Within r²SCAN+rVV10, the reaction Si(SiH3)4(g) → Si(SiH3)3* + SiH3* (dissociative adsorption) at two neighbouring rebonded atoms at a step's foot (bare Si and bare Si) on otherwise H-passivated Si(001)-2×1 surface with rebonded SB steps (4.73 nm² cell) is found to have a length after reaction of the shorter of the two Si-Si bonds formed of 2.33 Å and a newly formed Si–Si bond length in the product (longer of two) of 2.37 Å.